Computed values

| Crystal | Case | Theory | Remark | Result |
|---|---|---|---|---|
| amorphous indium zinc oxide with an atomic In:Zn ratio of 2:1 | In atom (bonded to 5 O at 2.08 to 2.25 Å), defect-free, quenched sample 7 | r2SCAN with semicore states | such values missed their lab check, which had only other elements; a learned potential made the glass | ¹¹⁵In quadrupolar coupling constant C_Q 187 MHz |
| amorphous indium zinc oxide with an atomic In:Zn ratio of 1:3 | In atom (bonded to 6 O; 3.07 Å from the defect) at interstitial H (charge +1; as a hydroxyl; nearest metals Zn at 2.4 Å, Zn at 2.4 Å, Zn at 2.6 Å, Zn at 2.6 Å and In at 2.6 Å) | HSE06 on r2SCAN geometries | such values missed their lab check, which had only other elements; a learned potential made the glass | ¹¹⁵In quadrupolar coupling constant C_Q 252 MHz |
| amorphous In-Ga-Zn oxide (In:Ga:Zn = 4:1:1) | In atom (bonded to 5 O; to 6 O without the defect; 2.17 Å from the defect) at an O vacancy (charge 0; the missing O was bonded to 4 In; nearest metals In at 1.8 Å, In at 2.1 Å, In at 2.2 Å, In at 2.8 Å and In at 3.5 Å) | r²SCAN | such values missed their lab check, which had only other elements; a learned potential made the glass; includes a lasting rearrangement of the glass; the sign means little, as η is near 1 | ¹¹⁵In quadrupolar coupling constant C_Q -144 MHz; quadrupolar asymmetry parameter ηQ 0.93 |
| amorphous mixed oxide of indium, gallium and zinc in the atomic proportions 10:1:1 | In atom (neighbours O at 2.03, 2.08, 2.10 and 2.12 Å; nearest metal In at 3.22 Å; 2.25 Å from the defect) at an O vacancy (charge +2; the missing O was bonded to 4 In; nearest metals In at 2.2 Å, In at 2.4 Å, In at 2.7 Å, In at 2.8 Å and In at 3.5 Å) | HSE06 on r2SCAN geometries | such values missed their lab check, which had only other elements; a learned potential made the glass | ¹¹⁵In quadrupolar coupling constant C_Q 447 MHz; quadrupolar asymmetry parameter ηQ 0.74 |
| amorphous In-Zn oxide (In:Zn = 1:2) | In atom (bonded to 5 O at 2.09 to 2.20 Å), defect-free, quenched sample 3 | r2SCAN with semicore states | such values missed their lab check, which had only other elements; a learned potential made the glass | ¹¹⁵In quadrupolar coupling constant C_Q 315 MHz |
| amorphous indium gallium oxide with an atomic In:Ga ratio of 2:1 | In atom (bonded to 5 O; 3.78 Å from the defect) at an O vacancy holding two H (charge 0; as two H on metals; the missing O was bonded to 1 In and 2 Ga; nearest metals Ga at 1.9 Å, Ga at 2.0 Å, In at 2.5 Å, In at 3.1 Å and In at 3.3 Å) | LAK on r2SCAN geometries | such values missed their lab check, which had only other elements; a learned potential made the glass | ¹¹⁵In quadrupolar coupling constant C_Q 298 MHz |
| amorphous indium gallium oxide with an atomic In:Ga ratio of 1:1 | In atom (with a share of the trapped electrons; neighbours O at 2.18, 2.22, 2.31, 2.40 and 2.51 Å; nearest metal Ga at 2.86 Å; 1.98 Å from the defect) at an O vacancy with one H 2.1 Å away (charge -1; as H on metal; the missing O was bonded to 2 In and 1 Ga; the metals nearest to the vacant site are Ga at 1.6 Å, In at 2.0 Å, In at 2.2 Å, In at 3.7 Å and Ga at 3.7 Å) | HSE06 on r2SCAN geometries | such values missed their lab check, which had only other elements; a learned potential made the glass; it may ionize in a larger cell; metals trap two of the electrons, and in HSE06 such forms are almost never as stable as charge +1 | ¹¹⁵In quadrupolar coupling constant C_Q 314 MHz; quadrupolar asymmetry parameter ηQ 0.21 |
| amorphous In-Ga-Zn oxide (In:Ga:Zn = 1:4:1) | In atom (bonded to 5 O at 2.08 to 2.27 Å), defect-free, quenched sample 5 | r2SCAN with semicore states | such values missed their lab check, which had only other elements; a learned potential made the glass; the sign means little, as η is near 1 | ¹¹⁵In quadrupolar coupling constant C_Q -163 MHz |
| InGaZnO4 (amorphous, low density, 4.75 g/cm³) | In atom (bonded to 5 O; 3.78 Å from the defect) at interstitial H (charge -1; as a hydroxyl; nearest metals In at 2.5 Å, Zn at 2.7 Å, Zn at 2.7 Å, In at 3.6 Å and Ga at 3.6 Å) | r²SCAN | such values missed their lab check, which had only other elements; a learned potential made the glass; metals trap two of the electrons, and in HSE06 such forms are almost never as stable as charge +1; the sign means little, as η is near 1 | ¹¹⁵In quadrupolar coupling constant C_Q -261 MHz; quadrupolar asymmetry parameter ηQ 1 |
| amorphous In-Ga-Zn oxide (In:Ga:Zn = 2:3:1) | In atom (bonded to 6 O; 2.76 Å from the defect) at interstitial H (charge +1; as a hydroxyl; nearest metals Ga at 2.4 Å, Ga at 2.5 Å, Ga at 2.6 Å, In at 2.8 Å and Zn at 2.8 Å) | r²SCAN | such values missed their lab check, which had only other elements; a learned potential made the glass | ¹¹⁵In quadrupolar coupling constant C_Q -243 MHz; quadrupolar asymmetry parameter ηQ 0.65 |
| amorphous In-Ga oxide (In:Ga = 3:1) | In atom (bonded to 6 O; 1.88 Å from the defect) at an O vacancy (charge +2; the missing O was bonded to 3 In and 1 Ga; nearest metals In at 1.9 Å, In at 2.2 Å, Ga at 2.4 Å, In at 2.6 Å and In at 3.3 Å) | r²SCAN | such values missed their lab check, which had only other elements; a learned potential made the glass | ¹¹⁵In quadrupolar coupling constant C_Q 348 MHz; quadrupolar asymmetry parameter ηQ 0.88 |
| glassy In2O3 | In atom (neighbours O at 2.13, 2.16, 2.16, 2.21 and 2.22 Å; H at 1.89 Å; nearest metal In at 3.01 Å; 1.89 Å from the defect) at two interstitial H from a split H2 (charge 0; as one H on metal and a hydroxyl; the metals nearest to either H are In at 1.9 Å, In at 2.1 Å, In at 2.6 Å, In at 2.6 Å and In at 3.1 Å) | r²SCAN | such values missed their lab check, which had only other elements; a learned potential made the glass; includes a lasting rearrangement of the glass | ¹¹⁵In quadrupolar coupling constant C_Q -139 MHz; quadrupolar asymmetry parameter ηQ 0.31 |